{"compound": "tetragonal RhIrAl2", "space_group": "No. 123", "method": "SevenNet-0 (machine-learned potential)", "Voigt–Reuss–Hill shear modulus [GPa]": 40.69, "VRH Young's modulus [GPa]": 114.9, "C11 [GPa]": 253.9, "C12 [GPa]": 202.2, "C13 [GPa]": 200.0, "C33 [GPa]": 251.7}
{"compound": "CuAu-I ordered In0.5Ga0.5As", "method": "PBE", "remark": "doubtful: the run may have ended in a false, metastable or unconverged electronic or spin state", "Voigt–Reuss–Hill shear modulus [GPa]": 28.91, "VRH Young's modulus [GPa]": 73.53, "C11 [GPa]": 93.59, "C12 [GPa]": 27.04, "Poisson's ratio ν_H in the Hill approximation": 0.272, "Vickers hardness predicted by an empirical model [GPa]": 4.366}
{"compound": "tetragonal YSc2GaN4", "space_group": "No. 123", "method": "MACE-MPA-0 (machine-learned potential)", "Voigt–Reuss–Hill shear modulus [GPa]": 109.2, "VRH Young's modulus [GPa]": 272.2, "C11 [GPa]": 329.1, "C12 [GPa]": 65.09, "C13 [GPa]": 116.6, "C33 [GPa]": 364.4}
{"compound": "orthorhombic ordered Sc0.6In0.4N", "space_group": "No. 71", "method": "MACE-MPA-0 (machine-learned potential)", "Voigt–Reuss–Hill shear modulus [GPa]": 106.0, "VRH Young's modulus [GPa]": 262.0}